Compound  Space group  Case  observed  Method  Remark  Calculated band gap [eV]
Ca$_2$GeO$_6$Ti  I4/m  -  -  r2SCANh  -  4.37
BGa$_5$InSb$_7$  R3m  -  -  LDA  -  0.00
Ag$_4$Cu$_{10}$NiPt  Pm  +1.5% uniaxial strain parallel to [001]  -  r2SCAN+SOC  -  0.00
Bi$_2$Ge$_2$O$_7$  Fd$\bar{3}$m  -  -  r2SCANh  -  3.73
AlBGa$_4$N$_8$Y$_2$  Amm2  -  -  HSE  -  2.40
Fe2Co5Ni  I4/mmm  -  -  HSE  -  0.00
magnesium sulphide  P3m1  -  -  GW (G₀W₀@r2SCAN)  -  5.34
AgLa$_5$Se$_8$  I$\bar{4}$  -  -  SCAN0  -  3.12
AlLaZn  P6$_3$mc  -  -  HSE  -  0.00
Ti2TaC  P63/mmc  at 15 GPa  -  HSE03  -  0.00
FeRu$_2$V$_5$  I4/mmm  +1% uniaxial strain parallel to [001]  -  mBEEF  -  0.00
CdCu2O3  Cmmm  -  -  HSE  -  0.00
Al8N2P4SbAs  Amm2  -  -  r²SCAN  -  0.00
indium(I) selenide  C2/m  under biaxial strain of +1.2% in the (100) plane  -  GGA-PBEsol  -  0.00
CdSe$_5$Sn$_4$  I4/m  under biaxial strain of +1.5% in the (001) plane  -  HSE  -  0.24
B$_4$MgSn  P6/mmm  -  -  HSE  -  0.00
Ir$_3$O$_8$Ta  R$\bar{3}$  -  -  HSE  -  0.00
LaF3  P63/mmc  -  LaF3 (P-3c1): band gap = 9.7 eV  HSE  -  9.42
Nb3Co2PtSi3  P3m1  -  -  LAK  -  0.00
BaGe$_2$Mn$_2$  I4/mmm  FM state  -  GGA-PBEsol  -  0.00
C22H17N  C2  at 2 GPa  -  rVV10  -  2.59
ferric vanadate  C2/m  -  FeVO4 (P-1): optical gap = 2.1 eV  AM05  not the ground state  0.00
Li$_2$MgS$_2$Se$_2$Si  Pm  Pm ordered phase, 50% dissimilar pairs  -  AK13  -  3.91
NbCr5  Cmmm  -  -  HSE  -  0.00
C$_4$H$_3$OsO$_4$P  Cc  -  -  rVV10  -  2.79
B$_6$LuMn$_2$  Immm  -  -  PBEsol+DMFT  -  0.00
full-Heusler Ru$_2$SnZr  -  -  -  r²SCAN  -  0.00
AsBiCa$_2$OSr$_2$  I4mm  under biaxial strain of -3% in the (110) plane  -  GGA-PBEsol  -  0.69
AlGaInPtSc$_4$  R3m  -  -  LDA  -  0.00
BiPTeZn  R$\bar{3}$m  at the lattice parameters of YZnPTe  -  r2SCAN+D3(BJ)  -  0.46
Hf3ZrS8  Pmmm  -  -  r²SCAN  -  0.00
InNi$_3$S$_2$Sn  R$\bar{3}$m  -  -  HISS  -  0.00